First-principles data

Crystal	Symmetry	Theory	Remark	Result
TiNiB3	Cmcm	r²SCAN	-	elastic constant (C44) 161 GPa; elastic constant (C55) 189 GPa; elastic constant (C66) 159 GPa
intermetallic CaCu2In3	Cmcm	r²SCAN	-	elastic constant (C44) 37.4 GPa; elastic constant (C55) 35.7 GPa; elastic constant (C66) 28.6 GPa
intermetallic RhPdIn2	P4/mmm	r²SCAN	-	elastic constant (C11) 167 GPa; elastic constant (C12) 147 GPa; elastic constant (C13) 145 GPa; elastic constant (C33) 160 GPa; elastic constant (C44) 70.7 GPa; elastic constant (C66) 62.2 GPa
silver uranium vanadium oxide (AgUVO6)	P21/c	r²SCAN	-	elastic constant (C11) 55.4 GPa; elastic constant (C12) 38.6 GPa; elastic constant (C13) 26.1 GPa; elastic constant (C22) 153 GPa; elastic constant (C23) 69.7 GPa; elastic constant (C33) 136 GPa
C13H12AgN3S2	P-1	r2SCAN+rVV10	-	elastic constant (C45) 1.1 GPa; elastic constant (C46) -0.6 GPa; elastic constant (C56) 0.6 GPa
Ca2VO3(AsO4)	Cm	r²SCAN	-	elastic constant (C11) 155 GPa; elastic constant (C12) 52.5 GPa; elastic constant (C13) 66.4 GPa; elastic constant (C22) 110 GPa; elastic constant (C23) 73.6 GPa; elastic constant (C33) 119 GPa
CCl4	P21/c	r2SCAN+rVV10	-	elastic constant (C11) 15.6 GPa; elastic constant (C12) 6.2 GPa; elastic constant (C13) 3.0 GPa; elastic constant (C22) 16.8 GPa; elastic constant (C23) 5.6 GPa; elastic constant (C33) 16.0 GPa
yttrium palladium phosphide (YPd6P4)	P-6m2	r²SCAN	elastically unstable	elastic constant (C11) 141 GPa; elastic constant (C12) 165 GPa; elastic constant (C13) 111 GPa; elastic constant (C33) 200 GPa; elastic constant (C44) 21.3 GPa